First-principles data

| compound | symmetry | case | functional | remark | result |
|---|---|---|---|---|---|
| C2InO6Rb | R-3 | - | DFT-PBEsol | doubtful | direction-averaged hole mass mh (harmonic mean) 3.531 m₀ |
| MnV3Se8 | P-3m1 | - | vdW-DF-cx | - | density of states within about 0.4 eV of the Fermi energy 0.676 states/eV per atom; near-EF spin polarization 39.33 %; maximum local spin moment 2.974 Bohr magnetons |
| intermetallic CdAu2Al | P4/mmm | - | DFT-PBEsol | - | density of states within about 0.2 eV of the Fermi energy 0.257 states/eV per atom; avg. Fermi velocity vF 11.75 10⁵ m/s; arithmetic mean of the Voigt and Reuss shear moduli 20.07 GPa; E_VRH 57.09 GPa; elastic stiffness constant C11 134.1 GPa; elastic stiffness constant C12 103.5 GPa |
| calcium magnesium oxide Ca3MgO4 | Cmmm | [001] axis strained uniaxially by -0.8% | BEEF-vdW | - | ΔE vs. the undeformed cell 0.527 meV atom⁻¹; uniaxial normal stress (compression negative) -1.432 GPa |
| cesium bromodichloride | R-3m | - | vdW-DF-cx | - | direction-averaged hole mass mh (harmonic mean) 1.988 m₀; arithmetic mean of the Voigt and Reuss shear moduli 7.41 GPa; E_VRH 18.57 GPa; elastic stiffness constant C11 25.42 GPa; elastic stiffness constant C12 8.45 GPa |
| GeMoSi3V | Cm | - | DFT-r2SCAN | - | lattice parameter along the a axis 8.494 angstrom; unit-cell parameter b 3.200 angstrom; cell parameter along the c axis 6.391 angstrom; calculated density 6.261 g/cm^3; average nearest-neighbor distance ⟨dNN⟩ 2.580 angstrom; conventional unit cell angle β 112.0 ° |
| GeO6Ru2 | P-31m | - | HSEsol | doubtful | lowest optical phonon frequency at Γ (imaginary shown as negative) -1446 cm⁻¹ |
| beryllium mercury selenide BeHg4Se5 | I-4 | (001) biaxial strain, ε = -2% | DFT-HSE06 | - | atomic volume 26 Å3/atom |